| formula | symmetry | case | method | remark | result |
|---|---|---|---|---|---|
| Sr2InAlO5 | No. 36 | - | r2SCAN | - | highest polar LO phonon frequency 812 cm-1 |
| Ga2SnSe4 | No. 66 | free carriers (electrons) | HSE06 with spin–orbit coupling | - | absolute Seebeck coefficient S(T = 600 K) at doping level N = 1e+18 cm⁻³ -634 uV/K; absolute Seebeck coefficient S(T = 600 K) at doping level N = 1e+19 cm⁻³ -436 uV/K; absolute Seebeck coefficient S(T = 600 K) at doping level N = 1e+20 cm⁻³ -248 uV/K; absolute Seebeck coefficient S(T = 600 K) at doping level N = 1e+21 cm⁻³ -98 uV/K |
| BaSiAs2 | No. 122 | - | r2SCAN+rVV10 | - | high-frequency edge of the phonon DOS 408 cm-1; zone-center wavenumber νLO of the highest longitudinal mode 408 cm-1; DOS-weighted average phonon frequency ωav 175 cm-1; Debye temperature θD from the average phonon frequency 336 K; maximum phonon gap 89 cm-1; energy of zero-point lattice vibrations 32.6 meV per atom |
| TlAs2O6 | No. 162 | - | r2SCAN | - | electronic dielectric constant 4.21; vibrational part of the static dielectric constant 9.04; refractive index 2.05; birefringence Δn 0.007; normal-incidence reflectivity from ε∞ 0.119; αe 14.1 Å³ per formula unit |
| La2NiO4 | P42/ncm | - | r2SCAN+U | - | high-frequency edge of the phonon DOS 687 cm-1; DOS-weighted average phonon frequency ωav 273 cm-1; Debye temperature θD from the average phonon frequency 523 K; maximum phonon gap 0 cm-1; energy of zero-point lattice vibrations 50.7 meV per atom; constant-volume specific heat capacity at 298 K 0.368 kJ/(kg K) |
| G-phase Zr6Co16Ge7 | - | - | r2SCAN | - | mean force-constant self-term for Zr 148 N/m; mean force-constant self-term for Co 176 N/m; mean force-constant self-term for Ge 196 N/m |
| Al3CrO6 | No. 7 | - | r2SCAN+U and HSE06 | signs depend on the cell's orientation | piezo constant e31 0.04 C/m2; piezo constant e32 -0.10 C/m2; piezo constant e33 -0.37 C/m2; piezo constant e35 0.04 C/m2 |
| ZnAlON | No. 29 | - | r2SCAN | - | elastic modulus c11 236 GPa; elastic modulus c12 108 GPa; elastic modulus c13 90.1 GPa; elastic modulus c22 207 GPa; elastic modulus c23 91.1 GPa; elastic modulus c33 223 GPa |
| AuP | Imma | at 600 K | r2SCAN | - | cubic force at classical thermal amplitudes (% of harmonic) 23; four-phonon scattering as a percentage of all scattering of heat-carrying phonons 32; percentage contribution of tunneling to thermal conductivity 1 |
| Ag4Hg3Sn2Se9 | No. 1 | - | r2SCAN with spin–orbit coupling | The undoped crystal's own electrons and holes change the coefficient by 10 μV/K or more up to 10¹⁸ per cm³ at 600 K and up to 10¹⁹ at 900 K, and the second set's often at heavier doping and lower temperature too. Those values, of which some even have their sign reversed, hang on the gap, and on giving electrons and holes the same relaxation time. r2SCAN usually makes a gap too narrow. HSE06 gives these bands a gap of 0.95 eV | intrinsic Seebeck coefficient along the direction of highest electrical conductivity at 300 K -385 uV/K; intrinsic Seebeck coefficient along the direction of highest electrical conductivity at 600 K -266 uV/K; intrinsic Seebeck coefficient along the direction of highest electrical conductivity at 900 K -210 uV/K; intrinsic S at T = 300 K along the principal axis with the second-largest σ -826 uV/K; intrinsic S at T = 600 K along the principal axis with the second-largest σ -426 uV/K; intrinsic S at T = 900 K along the principal axis with the second-largest σ -283 uV/K |
| ZnIn4P4S | R3m | at 600 K | r2SCAN+rVV10 | - | cubic force at classical thermal amplitudes (% of harmonic) 25; four-phonon scattering as a percentage of all scattering of heat-carrying phonons 26; percentage contribution of tunneling to thermal conductivity 3 |
| YBi(AsO4)2 | No. 119 | holes in the valence band | HSE06 with spin–orbit coupling | - | absolute Seebeck coefficient S(T = 900 K) at doping level N = 1e+18 cm⁻³ 696 uV/K; absolute Seebeck coefficient S(T = 900 K) at doping level N = 1e+19 cm⁻³ 498 uV/K; absolute Seebeck coefficient S(T = 900 K) at doping level N = 1e+20 cm⁻³ 301 uV/K; absolute Seebeck coefficient S(T = 900 K) at doping level N = 1e+21 cm⁻³ 114 uV/K |